Calculated properties

Compound & Theory & Result \\
\hline
I41/amd TiO2(101) on F-43m ZnS(110) & r2SCAN+rVV10 with HSE06 band edges & barrier height for holes going from TiO$_{2}$ to ZnS -2.12 eV; barrier height for electrons going from ZnS to TiO$_{2}$ -1.93 eV \\
lanthanum vanadate (010) [P2$_{1}$/c]/silicon (111) [Fd$\bar{3}$m] interface & r2SCAN+rVV10 with HSE06 band edges & barrier height for holes going from LaVO$_{4}$ to Si -3.67 eV; barrier height for electrons going from Si to LaVO$_{4}$ 0.330 eV \\
magnesium silicide (111) [Fm$\bar{3}$m]/molybdenum diselenide (0001) [P6$_{3}$/mmc] interface & r2SCAN+rVV10 with HSE06 band edges & barrier height for holes going from Mg$_{2}$Si to MoSe$_{2}$ 1.03 eV; barrier height for electrons going from MoSe$_{2}$ to Mg$_{2}$Si 0.164 eV \\
Pbcn Rh2S3(100) on F-43m InP(100) & r2SCAN+rVV10 with HSE06 band edges & barrier height for holes going from Rh$_{2}$S$_{3}$ to InP 0.313 eV; barrier height for electrons going from InP to Rh$_{2}$S$_{3}$ 0.0755 eV \\